First-principles data

With HSE12, we obtain for LaYGaSi [F-43m, cubic] a mean density of states in a window of roughly ±0.2 eV centred on E_F of 0.434 states/eV per atom, a mean Fermi velocity ⟨v_F⟩ of 6.155 10⁵ m/s, a c11 of 53.70 GPa, a c12 of 72.73 GPa and a c44 of 21.23 GPa.

With HSE06 hybrid DFT, we obtain for LiScC [F-43m, cubic] a calculated lowest direct bandgap of 1.726 eV.